First-principles data

* a Ge vacancy near the interface of SiO2 on Si0.5Ge0.5(001) strained to Si, 4.9 Å into the Si0.5Ge0.5 from interface 2, at a site bonded to 2 Ge + 2 Si, Fermi level at the VBM of Si0.5Ge0.5, against Ge: r2SCAN (remark: one site in one model; a nearby site is lower; a lower state of another sort isn't counted; the defect moves or rebonds away from this site; not checked against measurements) ΔH<sub>f</sub> (q = -2) 3.49 eV
* missing Ga atom near the Al<sub>2</sub>O<sub>3</sub>/Ga-terminated GaAs(001) interface, 9.0 Å into the GaAs from interface 2, the lower cation-terminated (001) face of GaAs against Al2O3, at a site bonded to 4 As, Fermi level at the VBM of GaAs, against α-Ga: HSE06 (remark: one site in one model; a hybrid's energy for a metal is a doubtful reference; not checked against measurements) ΔH<sub>f</sub> (q = -1) 4.23 eV, ΔH<sub>f</sub> (q = -2) 4.61 eV, ΔH<sub>f</sub> (q = -3) 5.35 eV
* CH3C(O)2CHC(CH2)O adsorbed on Ir(100): optB88-vdW//rev-vdW-DF2 (remark: the same calculation in rev-vdW-DF2 missed its lab check) formation energy w.r.t. CH<sub>4</sub>(g) + H<sub>2</sub>O(g) + H<sub>2</sub>(g) 4.07 eV
* near-interface hydrogen interstitial in a-Al<sub>2</sub>O<sub>3</sub>/ML-MoS<sub>2</sub>, 5.7 Å into the amorphous Al2O3 from interface 2, bonded to 1 O at charge +1, bonded to 2 Al at charge -1, Fermi level at the VBM of monolayer MoS2, against H2 molecules: HISS (remark: one site in one model; its depth differs with its charge; not checked against measurements) ΔH<sub>f</sub> (q = +1) -2.42 eV
* germanium monovacancy near the interface of SiO<sub>2</sub> with the (001) face of germanium, 2.0 Å into the Ge from interface 1, at a site bonded to 4 Ge, Fermi level at the VBM of Ge, against Ge: HSE06 (remark: one site in one model; not converged with the cell's size; not checked against measurements) ΔH<sub>f</sub> (q = 0) 2.62 eV, ΔH<sub>f</sub> (q = -1) 2.76 eV, ΔH<sub>f</sub> (q = -2) 2.86 eV, ΔH<sub>f</sub> (q = -3) 3.90 eV, ΔH<sub>f</sub> (q = -4) 5.06 eV
* cyclic adsorbate cyclo[C(CH<sub>3</sub>)CH<sub>2</sub>CH<sub>2</sub>CHCH] on a Rh(100) slab: r2SCAN+rVV10//rev-vdW-DF2 (remark: the same calculation in rev-vdW-DF2 missed its lab check) ΔE<sub>f</sub> [CH<sub>4</sub>(g)/H<sub>2</sub>(g) reference] 4.14 eV
* Te on Si's site near the interface of pseudomorphic Si0.75Ge0.25 on Si(001), 2.0 Å into the Si from interface 1, at a site bonded to 4 Si, Fermi level at the VBM of Si0.75Ge0.25, against trigonal Te and Si: HISS (remark: one site in one model; not checked against measurements) ΔH<sub>f</sub> (q = +2) 0.80 eV, ΔH<sub>f</sub> (q = +1) 1.52 eV, ΔH<sub>f</sub> (q = 0) 2.53 eV
* Al(CH<sub>2</sub>CHCH<sub>2</sub>)(CH<sub>3</sub>)* on Al-terminated Ni<sub>2</sub>Al<sub>3</sub>(10-11): rev-vdW-DF2 (remark: this method missed its lab check) formation energy referenced to solid Al and gas-phase CH<sub>4</sub> and H<sub>2</sub> 2.22 eV
* SiH<sub>3</sub> adsorbed on Ru/Si-terminated CsCl-type RuSi(110) precovered with 8.2 Si per nm², 0.97 nm² cell: rev-vdW-DF2 (remark: this method missed its lab check on clean surfaces; a pose with a barely broken bond is lower; an adsorbed state may be short-lived) ΔE<sub>f</sub> [SiH<sub>4</sub>(g)/H<sub>2</sub>(g) reference] -0.71 eV, E<sub>ads</sub> − E<sub>ads</sub>(clean surface), positive if weaker 0.63 eV
* Ge vacancy near the SiO<sub>2</sub> interface with fully relaxed (001)-oriented Si<sub>0.25</sub>Ge<sub>0.75</sub>, 2.1 Å into the Si0.25Ge0.75 from interface 2, at a site bonded to 2 Ge + 2 Si, Fermi level at the VBM of Si0.25Ge0.75, against Ge: HSE06 (remark: one site in one model; the carrier is trapped on other atoms nearby; not converged with the cell's size; not checked against measurements) ΔH<sub>f</sub> (q = -1) 2.92 eV, ΔH<sub>f</sub> (q = -2) 3.46 eV
* interstitial O<sub>2</sub> in amorphous In-Zn-O (In:Zn = 1:1), at a site beside a void where it rests at charge 0 as a triplet O2 molecule, with O bonded to In at 2.58 Å, and O bonded to Zn at 2.19 Å, Fermi level at the conduction band minimum, against O2 gas: r2SCAN (remark: a learned potential made the glass; not checked against measurements, and a related check on crystals missed; without dispersion; one site in one model; includes a lasting rearrangement of the glass) charged-state formation energy (q = -1) 0.85 eV
* CH<sub>3</sub>C(C)O adsorbed on Si-terminated MnP-type RhSi(011) (axes b < a < c) precovered with 15.2 Si per nm², 1.58 nm² cell: optB88-vdW//rev-vdW-DF2 (remark: the same calculation in rev-vdW-DF2 missed its lab check on clean surfaces; the surface itself rearranges) formation energy w.r.t. CH<sub>4</sub>(g) + H<sub>2</sub>O(g) + H<sub>2</sub>(g) 2.75 eV, E<sub>ads</sub> − E<sub>ads</sub>(clean surface), positive if weaker -0.31 eV